Task: estimate the r²SCAN+rVV10 result for a rearranged form of bare monoclinic HfO2(001), after adsorbing 0.9 HBr per nm² (1.05 nm² cell) (remark: from a provisional projection).
Answer: mean Br-Hf ICOHP (added Br bonded to 2 Hf) -2.98 eV and mean Br-Hf bond order ICOBI (added Br bonded to 2 Hf) 0.48